[Boltzmann equation in r2SCAN+U] delafossite CuFeO2 in R-3m, #166: relative contribution of phonon coherences to the lattice thermal conductivity at room temperature (BTE, r2SCAN+U) = 0.69 %, average frequency-normalised phonon broadening at room temperature from r2SCAN+U Boltzmann transport calculations = 1.99 %
[Boltzmann equation in r2SCAN+U+rVV10] Ca2 N3 P1 in Cmce, #64: relative contribution of phonon coherences to the lattice thermal conductivity at room temperature (BTE, r2SCAN+U) = 5.45 %, lattice thermal conductivity along the least conductive direction at room temperature (BTE, r2SCAN+U) = 6.98 W/(m K), ratio of κph along the most conductive direction to that along the least conductive (300 K, Boltzmann equation, r²SCAN+U) = 1.43, average frequency-normalised phonon broadening at room temperature from r2SCAN+U Boltzmann transport calculations = 1.30 %, average lattice thermal conductivity at room temperature (dispersion-corrected r2SCAN+U) = 8.19 W/(m K)